First-principles data

C (space group R-3m)
functional: GFN1-xTB (tight binding)
relative energy (diamond lattice taken as zero): 214.0 meV atom⁻¹

Si-XII
functional: revPBE
remark: doubtful: it includes the strain energy of another functional's geometry
relative energy (diamond lattice taken as zero): 173.0 meV atom⁻¹